Calculated properties

[r2SCAN] Ti2AlSb3 in P-4m2: reflectance (450 nm) = 52 %, reflectance (550 nm) = 49 %, reflectance (633 nm) = 51 %, reflectance (650 nm) = 52 %